Calculations on a defect pair of Ga at the Al position and an O-site vacancy in alpha-alumina (R$\bar{3}$c) (net magnetization 0 μB (q = 0), 1 μB (q = -1)) with r2SCAN (remark: such values missed their lab check) yield a photoluminescence linewidth at 0 K for recombination of a valence-band hole with the defect in charge state -1 of 0.68 eV.

Calculations on Ru on Si's site in 4H-SiC (P63mc) (on the hexagonal site of Si, net spin 0 μB at charge 0 and 1 μB at charge -1) with r2SCAN (remark: such values missed their lab check) yield a photoluminescence linewidth at 0 K for recombination of a valence-band hole with the defect in charge state -1 of 0.36 eV.

Calculations on P at the O position in monoclinic gallium oxide (on O bonded to 3 Ga at 1.87 Å on average, magnetization 1 μB per cell at charge +2 and 0 μB per cell at charge +1, not the lowest-energy form at charge +2) with HSE06 (remark: one charge is never the lowest (negative U); such values missed their lab check) yield an emission FWHM at 0 K for electron capture in charge state +2 of 0.56 eV.

With HSE06, we obtain for C at the B position in cubic boron nitride (net magnetization 1 μB (q = 0), 0 μB (q = -1)) (remark: one charge is never the lowest (negative U); such values missed their lab check) a photoluminescence linewidth at 0 K for recombination of a valence-band hole with the defect in charge state -1 of 0.81 eV.

With HISS, we obtain for a defect pair of C at the O position and La at the Hf position in baddeleyite-type hafnium oxide (on O bonded to 3 Hf at 2.08 Å on average, magnetization 1 μB per cell at charge +2 and 2 μB per cell at charge +1, not the lowest-energy form at charge +1) (remark: it has rearranged away from the named sites; one charge is never the lowest (negative U); such values missed their lab check) an emission FWHM at 0 K for electron capture in charge state +2 of 0.51 eV.